{"formula": "gaseous GeH3(NEtMe)⁺", "case": "doublet, cation of: (ethylmethylamino)germane", "xc": "ωB97X-D3(BJ)", "distance between the central Ge atom and a coordinating H atom [angstrom]": 1.524, "interatomic distance d(Ge-N) [angstrom]": 1.946, "smallest angle subtended at germanium by two bonded hydrogen atoms [°]": 115, "θ_max(H–Ge–H) [°]": 116, "smallest angle subtended at germanium by its hydrogen and nitrogen neighbours [°]": 102, "θ_max(H–Ge–N) [°]": 103}
{"formula": "wurtzite gallium nitride", "sg": "P63mc, No. 186", "case": "platinum in an interstitial position (Pt_i), net spin 0 μB at charge +4 and 1 μB at charge +3", "xc": "DD-r2SCAN", "remark": "one charge is never the lowest (negative U); the carrier changes its orbital on the way; such barriers missed their lab check, and real ones can be far lower", "ΔEb for e⁻ capture (Marcus), initial charge state +4 [eV]": 1.48, "ΔEb for hole capture, q = +3 (classical, from potential energy curves along the configuration coordinate) [eV]": 0.10, "Eb (Marcus), hole capture, q = +3 [eV]": 0.10}
{"formula": "t-phase HfO2 (space group P42/nmc) with 12.5 cation% La and 12.5 cation% Nb", "case": "stress-free, one quasi-random Hf24La4Nb4O64 cell", "xc": "r2SCAN+rVV10", "remark": "the tetragonal cell is distorted, and is tetragonal only on average", "average Born effective charge of La [e]": 4.29, "average Born effective charge of Hf [e]": 5.31, "average Born effective charge of Nb [e]": 5.95, "average Born effective charge of O [e]": -2.63}
{"formula": "free pair of neutral hydrogen and silicon atoms", "case": "lowest electronic state found, head-on collision, by centre-of-mass energy", "xc": "scalar-relativistic r2SCAN", "remark": "not checked against measurements", "minimum interatomic separation R_min in a collision at 1 eV [angstrom]": 1.034, "minimum interatomic separation R_min in a collision at 3 eV [angstrom]": 0.966, "minimum interatomic separation R_min in a collision at 10 eV [angstrom]": 0.822, "minimum interatomic separation R_min in a collision at 30 eV [angstrom]": 0.630, "minimum interatomic separation R_min in a collision at 100 eV [angstrom]": 0.3838, "minimum interatomic separation R_min in a collision at 300 eV [angstrom]": 0.2196}
{"formula": "silicon (100) (clean p(2×2) asymmetric-dimer starting surface, HF uptake 5.1 nm⁻²)", "case": "recoil ejection of SiF2 from the surface, kick along the outward normal to the group SiF2 as a whole, which has 2 Si-Si bonds to the surface and whose Si lies 1.37 Å below the highest atom, 1.18 nm² cell at 0 K", "xc": "DFT-r2SCAN", "remark": "Bader's method divides the host's own bonds unreliably", "pre-kick Bader charge of the kicked Si [e]": 1.43, "mean Bader charge ⟨q_Si⟩ of its bonding partners before the recoil [e]": 0.08}
{"formula": "the gas-phase dissociative electron attachment e⁻ + SnMe2(tBu) → SnMe(tBu)⁻ + CH3", "xc": "r2SCAN-D4//ωB97X-D3(BJ)", "remark": "not checked against measurements", "Eth (thermochemical, 0 K) [eV]": 0.63}
{"formula": "reaction Ti(CH3CH(CH3)O)(CH3C(CH3)O)* → Ti(CH3CH(CH3)O)* + CH3C(CH3)O* on Al-terminated γ-TiAl(110)", "xc": "harmonic transition-state theory on optB88-vdW//rev-vdW-DF2", "remark": "the same calculation in rev-vdW-DF2 missed its lab check on barriers", "decadic logarithm of the forward rate coefficient in s⁻¹ at 200 °C": -3.3, "decadic logarithm of the forward rate coefficient in s⁻¹ at 300 °C": -0.5, "decadic logarithm of the forward rate coefficient in s⁻¹ at 400 °C": 1.4, "log10 of the reverse reaction rate per site in s⁻¹ at unit coverages and 300 °C": 4.4}
{"formula": "a-C:H (36 at.% H, C96H54)", "case": "one CH4 molecule, at one cell's lowest site, centred 2.63 Å from the nearest atom of the undisturbed glass, closest contact H to H 2.10 Å, at rest", "xc": "r2SCAN+rVV10", "remark": "the glass is a bond-switching model", "13th highest harmonic frequency of the guest (host atoms fixed) [cm^-1]": 140, "14th highest harmonic frequency of the guest (host atoms fixed) [cm^-1]": 130}
{"formula": "free pair of neutral silver and cesium atoms", "case": "lowest electronic state found, relative to the separate atoms", "xc": "scalar-relativistic PBE0", "remark": "not checked against measurements", "pair interaction energy at an interatomic distance of 1.4 Å [eV]": 50.37, "pair interaction energy at an interatomic distance of 1.5 Å [eV]": 33.47, "pair interaction energy at an interatomic distance of 1.6 Å [eV]": 22.28, "pair interaction energy at an interatomic distance of 1.8 Å [eV]": 9.761, "pair interaction energy at an interatomic distance of 2 Å [eV]": 4.025, "pair interaction energy at an interatomic distance of 2.2 Å [eV]": 1.303}
{"formula": "4H-silicon carbide", "case": "vacancy–oxygen defect pair (VC–OC), 4H polytype, charge +1, spin 1/2, on the hexagonal site of C and the quasi-cubic site of C, about Cs symmetry, nucleus: C with 4 Si at 1.87 to 1.90 Å, 1.87 Å from the atom with the most spin, mean of 2 alike", "xc": "r2SCAN on HSE06 geometries", "Voronoi atomic spin population ρ [electrons]": 0.054}
{"formula": "bare cobalt(0001)", "case": "reaction MoO2Br2 → MoOBr2* + O*, 0.84 nm² cell", "xc": "rev-vdW-DF2//r2SCAN+rVV10", "remark": "r2SCAN+rVV10 missed its lab check on barriers; from a constrained structure, not a true saddle; the adsorbed molecule has a nearly broken bond", "ΔE‡ (from the adsorbed state) [eV]": 0.63}
{"formula": "gaseous Se(OEt)", "case": "name: ethoxoselenium", "xc": "ωB97M-V//ωB97X-D3(BJ)", "Se 4p character of the added electron's orbital in the geometry-optimised anion [%]": 85, "O 2p character of the added electron's orbital in the geometry-optimised anion [%]": 12, "rms radius of the anion orbital holding the extra electron after geometry relaxation [angstrom]": 1.6}
{"formula": "aqueous conversion of [VOCl(OH)(H2O)2] (square pyramidal, doublet) to [VOCl(OH)(H2O)3] (octahedral, doublet)", "case": "balanced by liquid water", "xc": "ωB97M-V/SMD//B3LYP-D4 with 12 explicit outer waters and a learned potential's vibrations", "remark": "not checked against measurements; unsure by about 10 kJ/mol", "standard free energy change ΔG° at 25 °C [kJ/mol]": 14.0}
{"formula": "interstitial H at the coincidence interface of Si-terminated NiSi2(111) with Ti-terminated TiN(111)", "case": "one solute atom per 0.88 nm², matched at 7:12 surface cells, rotated by 10.9°, TiN strained by -2.8% and -2.8%", "xc": "DFT-r2SCAN", "remark": "not checked against measurements; an idealized interface, with no sites tried inside the TiN; the conductor would break within itself first", "ΔEFS of an interstitial solute, bulk NiSi2 site to TiN fracture surface (negative if bound) [eV]": -3.03}
{"formula": "amorphous Ta2O5 with 4.7 OH/nm²", "case": "reaction O-H* + TaCl5 → O-TaCl4* + HCl (first ligand exchange), 1.27 nm² cell", "xc": "transition-state theory on ωB97M-V//r2SCAN+rVV10", "remark": "r2SCAN+rVV10 missed its lab check on barriers; one patch of a glass that a learned potential made; other bonds change too; the products lie above the transition state", "log10(k/s⁻¹) from the adsorbed state at 100 °C": 6.1, "log10(k/s⁻¹) from the adsorbed state at 200 °C": 7.7, "log10(k/s⁻¹) from the adsorbed state at 300 °C": 8.8, "log10(k/s⁻¹) from the adsorbed state at 400 °C": 9.5}
{"formula": "an O vacancy in amorphous In-Ga-Zn oxide (In:Ga:Zn = 1:3:6)", "case": "154-atom sample no. 8, Fermi level at the conduction band minimum, against ½O2", "xc": "HISS", "remark": "a learned potential made the glass; not checked against measurements", "formation energy of the most stable site plus percolation barrier for migration, charge +2 [eV]": 4.75}